Simulation summary

| Formula | Space group | Functional | Result |
|---|---|---|---|
| Na3TbEr2O6 | C2/m | r²SCAN | number of 5d electrons per terbium atom in filled states 1.3; occupied Tb 5d band centre relative to the VBM -1.79 eV; number of 5d electrons per erbium atom in filled states 1.3; occupied Er 5d band centre relative to the VBM -1.77 eV; number of 2p electrons per oxygen atom in filled states 5.0; occupied O 2p band centre relative to the VBM -1.16 eV |
| Ba3IrO5 | Immm | r²SCAN | average Bader charge of Ba 1.52 e; average Bader charge of Ir 1.68 e; average Bader charge of O -1.25 e |
| Y2ZnIn3 | Pmm2 | r²SCAN | average interband ε₂ between 800 and 2500 nm 24 |
| CoNi3Si4 | Pm | r²SCAN | mean Bader basin volume V_Bader of Co 12.0 Å³; mean Bader basin volume V_Bader of Ni 12.0 Å³; mean Bader basin volume V_Bader of Si 11.6 Å³ |